Computed values

G0W0+BSE gives BaSr2HfSn2O9 in P3m1 a refractive index n at 589 nm with electron-hole interaction of 2.049.
DD-RSH-CAM predicts that Sb4O2S2TeSe in Cm (+2% [010] uniaxial strain) has a computed Eg (direct) of 1.423 eV.
DFT-PBEsol gives LaNi2PN in Cmcm a ΔEf of -0.95 eV/atom.
B1WC predicts that FrK3Br4 in Cmmm (with the lattice vectors of FrRb3Br4) has a computed Eg (direct) of 5.143 eV.
DFT-PBEsol gives Sr2IrGaN in P4/mmm a compression modulus of 75 GPa.
PET-OMAD-S (machine-learned potential) gives MoIr3Al2 in P4/mmm a volume of 13.8 Å^3/atom.
HISS predicts that Ag6SbAsO8 in P23 has a volume of 15.1 Å^3/atom.
DFT-PBEsol predicts that Ba2CuO3 in Immm has an average DOS within approximately ±0.2 eV of the Fermi level of 0.117 states/eV per atom, a shear modulus (VRH average) of 41.34 GPa, an aggregate Young's modulus Y (VRH) of 108.1 GPa, a ν_VRH of 0.308, a polycrystalline longitudinal elastic wave velocity vl of 4.802 km s⁻¹ and a polycrystalline transverse sound velocity of 2.531 km s⁻¹.
r²SCAN+D3(BJ)-ATM predicts that Ac2Lu2Te5S in Cm has a hole conductivity effective mass (directional harmonic mean) of 0.414 mₑ and an AcLuS3–AcLuTe3 mixing energy (Cmcm endmembers as reference) of 52.61 meV per atom.
HSEsol predicts that Hg3ZnSe2Te2 in Pmm2 has a computed Eg (direct) of 0.179 eV.
DFT-r2SCAN gives ferroelectric orthorhombic hafnium oxide (-0.5% [100] uniaxial strain) a distance from O to its farthest first-shell neighbor of 2.234 Å and an avg. transverse strain εT of 0.120 %.
DFT-HSE06 predicts that BaSrZnAs2 in Cmc2_1 has a computed Eg (direct) of 1.117 eV and a hole conductivity effective mass (directional harmonic mean) of 0.290 mₑ.
DFT-HSE06 gives Ag2SiSe3 in P21/c (-3.6% uniaxial strain along [010]) (remark: without LO-TO splitting) an ω_max(Γ) of 473 cm-1.
DFT-PBEsol gives Ca4MgTe2S3 in Imm2 a ΔEf of -1.75 eV/atom.
DFT (LDA) predicts that In2GeCl2Br2 in Immm has a conduction-band effective mass of 0.41 mₑ.
rVV10 predicts that GeCl4 in I-42m (remark: without LO-TO splitting) has an ω_max(Γ) of 405 cm-1.